With GLLB-SC, we obtain for Zn6SeSTe4 (C222) a harmonic mean of the directional hole effective masses of 0.230 m₀.

Calculations on rhombohedral InAlO3 (indium aluminum oxide) (No. 155) with WC (remark: doubtful) yield a harmonic mean of the directional hole effective masses of 1.748 m₀.

With PBEsol, we obtain for SrCaScVO6 (I-4) (remark: doubtful) a harmonic mean of the directional hole effective masses of 1.361 m₀.

Calculations on monoclinic Hf3VO8 (hafnium vanadium oxide) (No. 8) with PBE (remark: doubtful) yield a harmonic mean of the directional hole effective masses of 7.593 m₀.

Calculations on a two-dimensional structure of beta-zirconium chloronitride (1 layer) with PBE+D3(BJ) yield a harmonic mean of the directional hole effective masses of 2.625 m₀.

Calculations on orthorhombic ordered Al0.5Ga0.5As0.75Sb0.25 (No. 25) with PBEsol (remark: doubtful) yield a harmonic mean of the directional hole effective masses of 0.123 m₀.

With r2SCAN, we obtain for monoclinic Pb3Sn2Se4S (No. 8) (remark: doubtful) a harmonic mean of the directional hole effective masses of 0.115 m₀.

Calculations on monoclinic Na3BiO4 (sodium bismuth oxide) (No. 13) with PBE (remark: doubtful) yield a harmonic mean of the directional hole effective masses of 2.651 m₀.

Calculations on Sn2Pb5GeTe2Se6 (Cm) with LDA yield a harmonic mean of the directional hole effective masses of 0.381 m₀.

Calculations on monoclinic ZrWN2O2 (No. 7) with PBEsol (remark: doubtful) yield a harmonic mean of the directional hole effective masses of 1.424 m₀.

Calculations on rhombohedral SbAsI6 (No. 146) with LDA yield a harmonic mean of the directional hole effective masses of 0.855 m₀, a GH of 8.90 GPa, a modulus of elasticity (Hill average) of 22.38 GPa, a maximum phonon frequency at Γ (simulation cell) of 188.0 cm-1 and a Poisson's ratio νH in the Hill approximation of 0.258.

With r2SCAN, we obtain for a two-dimensional structure of monoclinic BiSbSeTe2 (No. 10) (2 layers) a harmonic mean of the directional hole effective masses of 0.566 m₀.